Simulation summary

Task: estimate the optB88-vdW//rev-vdW-DF2 result for Rh(100) with adsorbed cyclo-C(CHC)CH(O)CHCHCH (remark: the same calculation in rev-vdW-DF2 missed its lab check).
Answer: formation energy w.r.t. CH4(g) + H2O(g) + H2(g) 6.88 eV

Task: estimate the DD-r2SCAN result for N on O's site next to Sr on Hf's site in HfO2 (Pca21) (in its lowest form at each charge) (remark: the supercell may bias an open shell's anisotropy; not checked against measurements).
Answer: P_min (q = 0), lowest principal value of the elastic dipole tensor P_ij (P > 0 for expansion) 18.6 eV, P_2 (q = 0), elastic dipole tensor eigenvalue with P_1 ≤ P_2 ≤ P_3 (positive for expansion) 22.2 eV and largest eigenvalue of the defect force-dipole tensor at charge 0 (positive when the defect expands the lattice) 28.7 eV

Q: What does HSE06-D3(BJ)//r2SCAN+rVV10 give for a neutral S atom on Si's site in H-covered Si(001)-2×1, strained by −1.5% in its plane (2.29 nm² cell) (remark: r2SCAN+rVV10 missed its lab check; its electronic state is in doubt)?
A: The segregation energy, layer 9 → top layer, referenced to ½ H2 for the H released from that site, negative if favourable is -1.34 eV.

Task: estimate the r2SCAN result for dissolved Re in RuTi (Pm-3m) (rich limits set by the pure elements or spontaneous vacancies, ignoring other compounds) (remark: this method missed its lab check).
Answer: Q (V_Ru mechanism, equilibrium, Ru-rich, from the most stable site) 7.71 eV and activation energy for Ru-vacancy-mediated diffusion at equilibrium under Ti-rich conditions, referenced to the most stable site 6.01 eV